DFT results

At the DFT-PBEsol level, NaLiLa2Ti4O12 [I4/mmm] shows a maximum zone-centre phonon frequency ω_max of the modelled cell of 849.2 cm-1.
According to optB88-vdW, S7SeV2W2 [Pm, monoclinic] has a heat of formation of -0.98 eV/atom.
At the DFT-PBE level, AlAsInSb [P222_1, orthorhombic] shows an a-axis lattice constant of 6.189 Å, a cell parameter along the b axis of 6.200 Å, a lattice parameter c of 6.180 Å, a crystal density of 4.740 g/cm³, a nearest-neighbor distance averaged over all atoms of 2.617 Å and a shortest nearest-neighbor distance of 2.537 Å.
According to PET-MAD-S 1.6 (machine-learned potential), CdPdTiZn [Pmm2, orthorhombic] has a polycrystalline shear modulus in the Voigt-Reuss-Hill approximation of 26.27 GPa and a VRH Young's modulus of 72.99 GPa.